With PBEsol, we obtain for the band of the Si-O stretch of OH bonded to Hf and Si (one mode per cell) at the reacting site after the step O-H* + HfCl4 → O-HfCl3* + HCl on amorphous SiO2 surface carrying 4.1 × 10¹⁴ OH/cm² (1.5 nm² cell) (remark: not checked against measurements; one small patch, and a learned potential made the glass; the product may have lower forms) an IR band intensity per simulation cell (electric field along the surface normal) of 22 km/mol.